Computed values

When Cs4Li3NaO8Si2 (P1, no. 1) is calculated with TPSS (remark: doubtful: it includes the strain energy of another functional's geometry), the enthalpy of mixing ΔH_mix from the P-1 end members Cs2Li2SiO4 and Cs2Na2SiO4 is 15.91 meV/atom.